DFT results

The In_{Li}^{×} defect (site 2 of 2) in Li2In2SiS6 (Cc) (44-atom supercell, elemental reference states) was studied in SevenNet-0 (machine-learned potential), where its defect formation energy equals 1.60 eV.